Ti2Nb2In, (010) film, about 11 Å thick (on the ordered crystal's own axes), with Sn for the outermost In by r²SCAN (remark: doubtful: the cell isn't fully relaxed) → E$_{vac}$ − E$_{F}$ 4.17 eV
Co$_{2}$MgNb (P4/mmm, tetragonal), (110) facet, 6.4 Å slab by PBEsol → E$_{vac}$ − E$_{F}$ 4.44 eV
In$_{2}$SeTe (R$\bar{3}$m, rhombohedral), (11$\bar{2}$0) facet, 8.5 Å slab by GAM → E$_{vac}$ − E$_{F}$ 4.25 eV
LaNiGe2 (Pnma), (001) surface, 15.7 Å film by HSE06 → E$_{vac}$ − E$_{F}$ 3.83 eV
BaSbAs (P21/m), (010) surface, 8.5 Å film by r²SCAN+SOC → E$_{vac}$ − E$_{F}$ 3.36 eV
PbO2, (010) film, about 15 Å thick, with S for the outermost O by HSE06 → E$_{vac}$ − E$_{F}$ 6.65 eV
CaTl3 (Pm-3m), (311) surface, 4.3 Å film by r²SCAN → E$_{vac}$ − E$_{F}$ 3.60 eV
TiV5 (Cmmm), (100) surface, 6.4 Å film by r²SCAN+D3(BJ) → E$_{vac}$ − E$_{F}$ 4.91 eV
ClNZr, O replacing N (O$_{N}$) in a sheet, on 1 of 8 sublattice sites by HSE06 (remark: doubtful) → E$_{vac}$ − E$_{F}$ 3.87 eV
AuCa$_{2}$Pd, (010)-oriented slab, thickness ≈ 9 Å, indices referred to the ordered cell by r²SCAN → E$_{vac}$ − E$_{F}$ 3.01 eV
Co$_{2}$Ga$_{2}$Sr (P4/nmm, tetragonal), (100) facet, 6.2 Å slab by r²SCAN (remark: doubtful) → E$_{vac}$ − E$_{F}$ 3.53 eV
Mo$_{4}$NbW$_{2}$ (Fmmm, orthorhombic), (110) facet, 6.4 Å slab by r²SCAN → E$_{vac}$ − E$_{F}$ 4.08 eV
In$_{2}$Ti$_{3}$, (10$\bar{1}$1)-oriented slab, ~8 Å slab cut parallel to the {411} planes of the cubic parent structure by HSE06 (remark: doubtful) → E$_{vac}$ − E$_{F}$ 4.11 eV
Au$_{2}$CaMg$_{4}$ (P4$_{2}$/mnm, tetragonal), (001) facet, 11.1 Å slab by vdW-DF-cx → E$_{vac}$ − E$_{F}$ 3.14 eV
GeScTb, (001)-oriented slab, ca. 8 Å thick, outermost terbium exchanged for erbium by PBEsol → E$_{vac}$ − E$_{F}$ 2.44 eV
AgGe$_{3}$Sr (I4mm, tetragonal), (100) facet, 6.8 Å slab by PBEsol+D3(BJ) → E$_{vac}$ − E$_{F}$ 3.88 eV